Computed values

Q: What does PBE give for L10 NiCu ((1,1) superlattice) (remark: doubtful)?
A: The density of states within about 0.4 eV of the Fermi level is 1.166 states/eV per atom.

Task: estimate the PBE result for Rh (No. 225).
Answer: density of states within about 0.4 eV of the Fermi level 1.448 states/eV per atom

Q: What does PBE give for Co6VTa (No. 65) ((1,1) superlattice)?
A: The density of states within about 0.4 eV of the Fermi level is 1.140 states/eV per atom, the spin polarisation near the Fermi level is -30.34 % and the largest spin moment on one atom is 1.016 μB.

Task: estimate the PBEsol result for SnNi2Ag (No. 25).
Answer: density of states within about 0.4 eV of the Fermi level 0.650 states/eV per atom